WMo3S6Te2 [Imm2, #44], (010) in-plane biaxial strain of +3% by r2SCAN+D3(BJ) => lattice constant a 3.348 Å, lattice constant b 26.08 Å, lattice constant c 5.765 Å, density 6.065 g/cm³, mean distance to the nearest neighbour 2.473 Å, shortest distance from Te to its first shell of neighbours 2.712 Å
Co6ZrSiGe5 [P-6m2], +0.5% uniaxial strain along [1-100] by PBEsol => lattice constant a 4.996 Å, lattice constant c 7.649 Å, density 8.421 g/cm³, mean distance to the nearest neighbour 2.404 Å, shortest distance from Zr to its first shell of neighbours 2.610 Å, longest distance from Zr to its first shell of neighbours 3.162 Å